When the (Cl$_{O}$–C$_{O}$) defect complex in sapphire (Al$_{2}$O$_{3}$) (charge 0, spin 1/2, about C1 symmetry, nucleus: Al with 5 O at 1.89 to 2.06 Å and 1 C at 1.91 Å, 1.91 Å from the atom with the most spin) is calculated with PBEsol on HSE06 geometries (remark: the isotropic part lacks core polarization), the isotropic component of the aluminum-27 hyperfine interaction is -13.8 MHz and the ²⁷Al anisotropic hyperfine constant b (A∥ = a + 2b) is 2.51 MHz. When Be on Al's site next to Sc on Al's site in wurtzite AlN (P63mc) (charge 0, spin 1/2, about C1 symmetry, nucleus: Al with 4 N at 1.86 to 1.89 Å, 1.89 Å from the atom with the most spin) is calculated with DD-PBE0 on HSE06 geometries (remark: the isotropic part lacks core polarization), the isotropic component of the aluminum-27 hyperfine interaction is -26.6 MHz and the ²⁷Al anisotropic hyperfine constant b (A∥ = a + 2b) is 1.03 MHz.